Simulation summary

According to r2SCAN+rVV10, the reaction Si-H + HF → Si-F + H2 of one molecule with one Si-H bond in a-SiC:H with 42 at.% H (modeled as Si40C44H60) (at one 1.5 Å bond picked for a low product, with the attacked Si bonded to 1 H and 3 C, and the leaving H to 1 Si) (remark: this method missed its lab check on reaction energies; the glass is a bond-switching model) has a reaction energy (from the free gas and the empty glass, with the by-product removed to the gas, negative if favourable) of -1.56 eV.

According to optB88-vdW//r2SCAN+rVV10, the reaction MoO2(acac)2 → C10H13MoO6* + H* (by C-H scission; MoO2(acac)2 = bis(acetylacetonato)dioxomolybdenum) on clean (110) surface of molybdenum (1.54 nm² cell) (remark: not checked against measurements; other bonds change too) has a reaction energy (from the separated reactants to the adsorbed products, with the surface annealed) of -6.62 eV.

According to rev-vdW-DF2, SiH2OCH(CH3)2* decomposition to SiHOCH(CH3)2* + H* on the Si termination of C49-TiSi2(021) in the a < c < b cell setting (remark: not checked against measurements; the surface itself rearranges) has a reaction energy (each species adsorbed separately) of -0.06 eV.

According to r2SCAN+rVV10//rev-vdW-DF2, the reaction HF* → F* + H* on Ni/Si-terminated NiSi(010) (axes b < a < c) (remark: not checked against measurements) has a reaction energy (each species adsorbed separately) of -2.12 eV.

According to rev-vdW-DF2, the reaction SiH2I2* → SiH2I* + I* on Si-terminated PtSi(011) (axes b < a < c) precovered with 3.8 CH2CHCH2 per nm² (1.58 nm² cell) (remark: not checked against measurements) has a reaction energy (each species adsorbed separately) of -0.79 eV.

According to RPBE//rev-vdW-DF2, the reaction Al(C2H5)2(acac)* → Al(C2H5)2* + acac* on Al-terminated RuAl(100) (acac: acetylacetonate) (remark: this method puts whole depositions too far uphill) has a reaction energy (each species adsorbed separately) of 1.24 eV.

According to RPBE//rev-vdW-DF2, the HCl dissociation step (HCl* → Cl* + H*) on IrSi(011) with Si termination in the b < a < c setting (remark: not checked against measurements) has a reaction energy (each species adsorbed separately) of -1.32 eV.

At the r2SCAN+rVV10 level, the reaction BuSH → SBu* + H* (by S-H scission; BuSH = butanethiol) on monoclinic ZrO2(-111), hydroxylated (4.5 bridging OH per nm²) (1.33 nm² cell) (remark: not checked against measurements) shows a reaction energy (from the separated reactants to the adsorbed products, with the surface annealed) of -1.33 eV.

According to optB88-vdW//r2SCAN+rVV10, the reaction O-[C6H15Si]* + MoCl5 → O-MoCl4* + [C6H15Si]Cl at a full inhibitor layer of (tert-butyl)(dimethylamino)dimethylsilane (bound by SiMe2(tBu)(NMe2) + H* → SiC6H15* + C2H7N; 2.1 per nm²) on a-SiO2 with a surface OH coverage of 4.1 per nm² (1.45 nm² cell) (remark: not checked against measurements; one patch of a glass that a learned potential made; the slab has a lower form) has a reaction energy (from the separated reactants to the adsorbed products) of 1.05 eV and a reaction energy (from the separated reactants to the separated products) of 0.32 eV.

According to optB88-vdW//r2SCAN+rVV10, the reaction Hf(NEtMe)4 → C12H31HfN4* + H* (by C-H scission; Hf(NEtMe)4 = tetrakis(ethylmethylamido)hafnium) at a full inhibitor layer of 3-hexyne (bound by hexyne → C6H9* + ½ H2; 2.7 per nm²) on clean (111) surface of copper (1.48 nm² cell) (remark: not checked against measurements; a product has no bond to the surface, and might desorb; the inhibitors move aside, over an unknown barrier) has a reaction energy (from the separated reactants to the adsorbed products) of 0.41 eV.

At the rev-vdW-DF2 level, CHNH(a) → CH(a) + NH(a), CoSi2(110), Co/Si termination (remark: not checked against measurements) shows a reaction energy (each species adsorbed separately) of -0.55 eV.

At the r2SCAN on r2SCAN+rVV10 geometries level, the reaction Al-O + HBr → Al-Br + H-O of one molecule with one Al-O bond in Al2O3 with an amorphous structure (at one 1.88 Å bond picked for a low transition state, with the attacked Al bonded to 5 O, and the leaving O to 3 Al at angles of 94° and 131° to the bond) (remark: the same calculation in r2SCAN+rVV10 missed its lab check on reaction energies; a learned potential made the glass; other bonds change too; the search is unsure in glasses with a metal; the molecule falls apart with no barrier; the attacked bond doesn't fully break) shows a reaction energy (from the free gas and the empty glass, negative if favourable) of 0.34 eV.

According to RPBE//rev-vdW-DF2, the reaction CH3N* → CH2N* + H* on Ru(10-11) (remark: not checked against measurements) has a reaction energy (each species adsorbed separately) of 0.20 eV.

According to optB88-vdW//rev-vdW-DF2, the bimolecular surface reaction of Al(CH3)3 and RhCl(CO)2 adsorbates to Al(CH3)3Cl and Rh(CO)2 adsorbates on the (111) face of rhodium (remark: this method puts whole depositions too far uphill; a pose with a barely broken bond is lower) has a reaction energy (each species adsorbed separately) of 0.98 eV.

According to optB88-vdW//rev-vdW-DF2, Cl loss from adsorbed MoNCl2 to give MoNCl* and Cl* on β-Mo2N(001) with Mo/N termination (remark: this method puts whole depositions too far uphill) has a reaction energy (each species adsorbed separately) of -0.21 eV.

At the optB88-vdW//r2SCAN+rVV10 level, the reaction [C2H3O2]H* + HfCl4 → [C2H3O2]HfCl3* + HCl at a full inhibitor layer of acetic acid (bound by AcOH + OH* → C2H3O2* + H2O; 3.9 per nm²) on a-Ta2O5 with a surface OH coverage of 4.7 per nm² (1.27 nm² cell) (remark: not checked against measurements; one patch of a glass that a learned potential made; the slab has a lower form) shows a reaction energy (from the separated reactants to the adsorbed products) of -0.85 eV and a reaction energy (from the separated reactants to the separated products) of -0.55 eV.